## TiNbPdZn (P4mm, tetragonal), (110) slab, film thickness 4.0 Å
HISS+SOC results
remark: doubtful: it includes the strain energy of another functional's geometry
surface energy: 1.87 J/m²

## Ta4Ir (I4/m), (101) surface, 9.0 Å film
vdW-DF2 results
remark: doubtful: it includes the strain energy of another functional's geometry
surface energy: 2.61 J/m²

## Co$_{2}$NiAl (R3m, rhombohedral), (11$\bar{2}$0) slab, film thickness 3.8 Å
MEAM (force field) results
surface energy: 1.72 J/m²

## ScCo4Sn2Ge4 (I-42m), (100) surface, 9.7 Å film
GGA-PBEsol results
surface energy: 1.61 J/m²